Computed values

Ag$_2$InGaTe$_2$Se$_2$ (C2), temperature: 300; Boltzmann equation in PET-MAD, on a structure that the potential relaxed and DFT didn't; mean lattice thermal conductivity at 300 K by the Boltzmann equation in a learned potential 0.90 W/(m K); lattice thermal conductivity in its best direction at 300 K by the Boltzmann equation in a learned potential 1.00 W/(m K); lattice thermal conductivity in its worst direction at 300 K by the Boltzmann equation in a learned potential 0.84 W/(m K); ratio of the best direction's lattice thermal conductivity to the worst's at 300 K by the Boltzmann equation in a learned potential 1.20; mean lattice thermal conductivity with one isotope of each element at 300 K by the Boltzmann equation in a learned potential 0.90 W/(m K); mean width of the phonons, as a share of their frequency, at 300 K by the Boltzmann equation in a learned potential 4.90 %
AlSi$_8$S (P$\bar{3}$m1); rev-vdW-DF2; energy of formation -0.18 eV/atom
WRu$_3$ (P6$_3$/mmc); PBEsol, Reuss's bound at 300 K; Reuss bulk modulus at 300 K by PBEsol 330.0 GPa
CaPb$_2$SnSe$_4$ (P4/mmm); HSE06 with spin-orbit coupling; band gap by HSE06 with spin-orbit coupling 0.00 eV; inversion energy by HSE06 (negative if inverted) -0.59 eV; topological band gap by HSE06 0.00 eV